cubic BaSnO3 (Pm-3m, no. 221) / PET-OMat-S (machine-learned potential) / bulk modulus: 133 GPa; vs experimental value: bulk modulus = 145.87 GPa (cubic, ceramic, 298 K, about 95% dense, derived from measured E and G)